Formula; Space group; System; Theory; avg. 1NN radial relaxation around the defect (+ outward, − inward) [Å]; Maximum displacement of a host atom from its unrelaxed position [Å]
MoTiN; P3m1; neutral point defect Ti_Mo, supercell size: 27 atoms; r2SCAN; -0.037; 0.038
Si4GeC3; P-43m; neutral point defect V_Ge, supercell size: 32 atoms; PBE; -0.117; 0.117
wurtzite gallium monoarsenide; P6_3mc; neutral point defect V_As, supercell size: 36 atoms; PBEsol; -0.197; 0.379
AlGa5As6; R3; neutral point defect As_Al, supercell size: 48 atoms; PBE; 0.128; 0.129
SrCaAl2O6; P4/mmm; neutral O vacancy (site 2 of 2), 30-atom cell; PBE; 0.176; 0.209
luzonite-type InGa3P4; -; neutral point defect P_In, supercell size: 32 atoms; PBEsol; -0.085; 0.085
Pb2Mg2SSe3; P1; neutral point defect V_S (next to 2 Mg and 4 Pb), supercell size: 32 atoms; r2SCAN; -0.076; 0.348
LiFeP; P4/nmm; neutral P vacancy, 24-atom cell; PBEsol; -0.130; 0.130
orthorhombic palladium diselenide; Pbca; neutral point defect Se_Pd, supercell size: 24 atoms; rVV10; 0.149; 0.155
Ge5Si; R3; neutral point defect V_Si (site 1 of 2), supercell size: 24 atoms; PBE; -0.304; 0.464
SnSi3Ge4; P-43m; neutral point defect V_Ge, supercell size: 32 atoms; r2SCAN; -0.429; 1.546
coloradoite (mercury(II) telluride); -; neutral point defect V_Te, supercell size: 32 atoms; PBEsol; 0.602; 0.602
ZrHfSSe3; P3m1; neutral point defect V_Hf, supercell size: 24 atoms; PBE+D3(BJ); -0.055; 0.086
Sn3SiC4; P-43m; neutral point defect V_C, supercell size: 32 atoms; PBEsol; -0.050; 0.135
Al3InN3P; Cm; neutral point defect In_Al (site 1 of 3), supercell size: 24 atoms; PBEsol; 0.120; 0.260
Cs2HF; R-3m; neutral point defect V_Cs, supercell size: 28 atoms; PBEsol; 0.299; 0.332